GGA-PBEsol predicts that Cs2SnBr2Cl2I2 in Fmmm has an electron effective mass of 0.33 m_e.
HSE06 hybrid DFT predicts that GaB3As3Sb in P3m1 has an electron effective mass of 0.28 m_e.
HSE06 hybrid DFT predicts that PbMg4SeTe4 in I4/mmm has an electron effective mass of 0.27 m_e.
r2SCAN meta-GGA predicts that Sr6GeO8 in Fm-3m has an electron effective mass of 0.40 m_e.
r²SCAN+D3(BJ) gives KBC in P6_3/mmc an electron effective mass of 0.30 m_e.
MS2 predicts that Cu2CdSiS2Se2 in Fmm2 has an electron effective mass of 0.16 m_e.
r2SCAN meta-GGA gives InAl3Sb2As2 in R3m an electron effective mass of 0.09 m_e.
HISS gives Ag2ZnGeSe2Te2 in C2 an electron effective mass of 0.12 m_e.
r2SCAN meta-GGA predicts that FrTlIBr in P2/m has an electron effective mass of 0.45 m_e.
rev-vdW-DF2 predicts that BaSrTe2 in R3m has an electron effective mass of 0.50 m_e.
TASK gives CaAlGeH in P3m1 an electron effective mass of 0.32 m_e.
r2SCAN meta-GGA gives LiCaTeI in R3m (remark: doubtful) an electron effective mass of 0.82 m_e.
r2SCAN meta-GGA gives KCsMg2As2 in P4mm an electron effective mass of 0.18 m_e.
GGA-PBEsol predicts that AlGaSe3 in Cc (remark: doubtful) has an electron effective mass of 0.23 m_e.
BLYP predicts that Cs2AsBr5 in I4mm has an electron effective mass of 1.14 m_e.
MS1 gives RaIn2Br6 in R3 an electron effective mass of 1.18 m_e.
r2SCAN meta-GGA gives CdInGaTe4 in I-4 an electron effective mass of 0.14 m_e.
DFT-LDA predicts that Hf3S5Te in P31m has an electron effective mass of 0.45 m_e.
GGA-PBEsol gives GeSi5 in P3m1 an electron effective mass of 0.26 m_e.
GGA-PBEsol predicts that GeSi11 in P3m1 (remark: doubtful: the gap is so narrow that the bands may be inverted) has an electron effective mass of 0.28 m_e.
LDA+U predicts that Mg2CdZnO4 in R-3m has an electron effective mass of 0.26 m_e.
r²SCAN+D3(BJ) gives La3H2FCl6 in Cm (remark: doubtful) an electron effective mass of 7.83 m_e.
mTASK gives AgMg2GaS4 in I-42m an electron effective mass of 0.32 m_e.
r2SCAN meta-GGA gives stannite Ag2CdGeSe4 in I-42m (remark: doubtful: the gap is so narrow that the bands may be inverted) an electron effective mass of 0.06 m_e.
optB88-vdW predicts that diphosphorus triselenide (P2Se3) in P-3m1 has an electron effective mass of 0.13 m_e.
r²SCAN+rVV10 gives B2Al2P3As in P3m1 an electron effective mass of 0.28 m_e.
r2SCAN meta-GGA predicts that TeAsBr in P3m1 has an electron effective mass of 0.24 m_e.
rev-vdW-DF2 predicts that CuNCO in Cmcm has an electron effective mass of 0.60 m_e.
PBEsol+D3 predicts that RbAgH2Br4 in I222 has an electron effective mass of 0.35 m_e.
GGA-PBEsol gives Cd3ZnS3Se in Pm an electron effective mass of 0.11 m_e.
r²SCAN+D4 predicts that MgZn4S5 in I-4 has an electron effective mass of 0.21 m_e.
r2SCAN meta-GGA gives Y2Sc2AlN5 in R-3m an electron effective mass of 0.28 m_e.